DFT results

With r2SCAN, we obtain for Ga₁₀AlInSb₈As₄ (space group P1) a ΔEf of -0.28 eV/atom.
Calculations on ordered In₀.₂Al₀.₂Ga₀.₆P₀.₆As₀.₄ (space group Cm) with r2SCAN yield a ΔEf of -0.49 eV/atom.